Computed values

reaction Ru(Me-amd)* → Ru* + Me-amd* on Ru(10-11), Me-amd: N,N'-dimethylacetamidinate by rev-vdW-DF2 (remark: this method puts whole depositions too far uphill) -> reaction energy E_rxn, non-interacting separate adsorbates -0.34 eV